| Compound | System | Functional | Remark | log10 γ (reaction probability per gas-phase collision with the surface, no blocking by the layer, 300 °C) |
|---|---|---|---|---|
| reaction Ru(cymene)(tmm)* → Ru(CH2C(CH)CH2)(cymene)* + H* on Ru(0001) precovered with 7.5 CO per nm² | 1.59 nm² cell, cymene: p-cymene, tmm: trimethylenemethane | harmonic transition-state theory on optB88-vdW//rev-vdW-DF2 | the same calculation in rev-vdW-DF2 missed its lab check on clean surfaces' barriers; a lower path may have been missed; any barrier to entering the layer is left out; may be too fast, as any rise to the separated fragments isn't counted | 0.0 |